First-principles data

4H-SiC (P63mc), O on C's site next to P on C's site, 4H polytype, charge +1, on the C site with 4 Si at 1.89 Å, atom: P with 4 Si at 2.16 to 2.24 Å, part of the defect; HSE06 ΔSCF on r²SCAN geometries (remark: such values missed their lab check, which had only other elements); P 2p XPS chemical shift vs. P on the Si site (q = +1) -3.07 eV